When In₂Mg (R32) is calculated with r2SCAN+rVV10 (remark: doubtful), the DOS within ~0.2 eV of EF is 0.374 states/eV per atom.
We ran r2SCAN meta-GGA on alpha-BeO (at 4 GPa) (remark: without LO-TO splitting) and found that its maximum zone-center phonon frequency (no LO-TO splitting) is 902 1/cm. As measured, BeO (bromellite, P63mc) at ambient pressure has a highest zone-centre phonon of 1097 cm⁻¹ (Raman).
We ran HSE12 on CdCl₆Na₂Pb (R3) and found that its calculated minimum direct band gap is 5.153 eV.
We ran r2SCAN meta-GGA on ordered In₀.₇₅Ga₀.₂₅As₀.₅Sb₀.₅ (Cm) and found that its a is 14.59 Å, its cell parameter along the b axis is 4.402 Å, its unit cell dimension c is 7.641 Å, its ρ is 5.550 g/cm3, its mean nearest-neighbour (NN) spacing is 2.605 Å and its lattice angle β of the conventional cell is 99.98 deg.